DFT results

At the DFT (LDA) level, 6R-TaSe₂ (space group R3m, rhombohedral) ((0001) biaxial strain, ε_∥ = +1%, ε_⊥ = 0) shows a mean density of states in a window of roughly ±0.2 eV centred on E_F of 0.656 states/eV per atom. According to PET-OMAD-S (machine-learned potential), V9Nb2 (space group C2/m) has an incompressibility of 160 GPa.